[binary-encounter-Bethe (BEB) theory on Hartree-Fock orbitals with an ωB97M-V threshold] gaseous WCl5(OEt), name: pentachloro(ethoxo)tungsten (remark: not checked against measurements; Hartree-Fock's electronic state may differ from DFT's): total electron-impact ionization cross section at 100 eV = 24.2 Å², total electron-impact ionization cross section at 200 eV = 19.3 Å², total electron-impact ionization cross section at 500 eV = 11.3 Å², total electron-impact ionization cross section at 1000 eV = 6.86 Å²
[binary-encounter-Bethe (BEB) theory on Hartree-Fock orbitals with an ωB97M-V threshold] gaseous ZrCl3(NH2), name: amidotrichlorozirconium (remark: not checked against measurements; Hartree-Fock's electronic state may differ from DFT's): total electron-impact ionization cross section at 100 eV = 14.6 Å², total electron-impact ionization cross section at 200 eV = 11.6 Å², total electron-impact ionization cross section at 500 eV = 6.74 Å², total electron-impact ionization cross section at 1000 eV = 4.07 Å²
[binary-encounter-Bethe (BEB) theory on Hartree-Fock orbitals with an ωB97M-V threshold] gaseous HN3, name: hydrazoic acid (remark: not checked against measurements): total electron-impact ionization cross section at 100 eV = 4.74 Å², total electron-impact ionization cross section at 200 eV = 4.01 Å², total electron-impact ionization cross section at 500 eV = 2.48 Å², total electron-impact ionization cross section at 1000 eV = 1.53 Å²
[binary-encounter-Bethe (BEB) theory on Hartree-Fock orbitals with an ωB97M-V threshold] gaseous PtCl2, name: platinum dichloride (remark: not checked against measurements; Hartree-Fock's electronic state may differ from DFT's): total electron-impact ionization cross section at 100 eV = 10.4 Å², total electron-impact ionization cross section at 200 eV = 8.38 Å², total electron-impact ionization cross section at 500 eV = 4.98 Å², total electron-impact ionization cross section at 1000 eV = 3.04 Å²
[binary-encounter-Bethe (BEB) theory on Hartree-Fock orbitals with an ωB97M-V threshold] gaseous CH2=CF, name: 1-fluorovinyl radical (remark: not checked against measurements; its ionization threshold is unsure): total electron-impact ionization cross section at 100 eV = 4.95 Å², total electron-impact ionization cross section at 200 eV = 4.20 Å², total electron-impact ionization cross section at 500 eV = 2.60 Å², total electron-impact ionization cross section at 1000 eV = 1.61 Å²
[binary-encounter-Bethe (BEB) theory on Hartree-Fock orbitals with an ωB97M-V threshold] gaseous SnEtCl3, name: trichloro(ethyl)tin (remark: not checked against measurements): total electron-impact ionization cross section at 100 eV = 16.7 Å², total electron-impact ionization cross section at 200 eV = 13.0 Å², total electron-impact ionization cross section at 500 eV = 7.44 Å², total electron-impact ionization cross section at 1000 eV = 4.47 Å²
[binary-encounter-Bethe (BEB) theory on Hartree-Fock orbitals with an ωB97M-V threshold] gaseous HfCl3Br, name: bromotrichlorohafnium (remark: not checked against measurements; Hartree-Fock's electronic state may differ from DFT's): total electron-impact ionization cross section at 100 eV = 15.4 Å², total electron-impact ionization cross section at 200 eV = 11.9 Å², total electron-impact ionization cross section at 500 eV = 6.85 Å², total electron-impact ionization cross section at 1000 eV = 4.12 Å²
[binary-encounter-Bethe (BEB) theory on Hartree-Fock orbitals with an ωB97M-V threshold] gaseous RuOF3, name: trifluorooxoruthenium (remark: not checked against measurements; Hartree-Fock's electronic state may differ from DFT's): total electron-impact ionization cross section at 100 eV = 7.50 Å², total electron-impact ionization cross section at 200 eV = 7.06 Å², total electron-impact ionization cross section at 500 eV = 4.75 Å², total electron-impact ionization cross section at 1000 eV = 3.05 Å²
[binary-encounter-Bethe (BEB) theory on Hartree-Fock orbitals with an ωB97M-V threshold] gaseous C2H5Br, name: bromoethane (remark: not checked against measurements): total electron-impact ionization cross section at 100 eV = 9.29 Å², total electron-impact ionization cross section at 200 eV = 7.14 Å², total electron-impact ionization cross section at 500 eV = 4.08 Å², total electron-impact ionization cross section at 1000 eV = 2.45 Å²
[binary-encounter-Bethe (BEB) theory on Hartree-Fock orbitals with an ωB97M-V threshold] gaseous TiF4(PH3), name: tetrafluoro(phosphine)titanium (remark: not checked against measurements; Hartree-Fock's electronic state may differ from DFT's): total electron-impact ionization cross section at 100 eV = 10.2 Å², total electron-impact ionization cross section at 200 eV = 9.06 Å², total electron-impact ionization cross section at 500 eV = 5.85 Å², total electron-impact ionization cross section at 1000 eV = 3.69 Å²
[binary-encounter-Bethe (BEB) theory on Hartree-Fock orbitals with an ωB97M-V threshold] gaseous TeOCl2, name: dichlorooxotellurium (remark: not checked against measurements): total electron-impact ionization cross section at 100 eV = 10.8 Å², total electron-impact ionization cross section at 200 eV = 8.55 Å², total electron-impact ionization cross section at 500 eV = 4.99 Å², total electron-impact ionization cross section at 1000 eV = 3.01 Å²
[binary-encounter-Bethe (BEB) theory on Hartree-Fock orbitals with an ωB97M-V threshold] gaseous BH2(tBu), name: (tert-butyl)borane (remark: not checked against measurements): total electron-impact ionization cross section at 100 eV = 12.9 Å², total electron-impact ionization cross section at 200 eV = 10.1 Å², total electron-impact ionization cross section at 500 eV = 5.89 Å², total electron-impact ionization cross section at 1000 eV = 3.55 Å²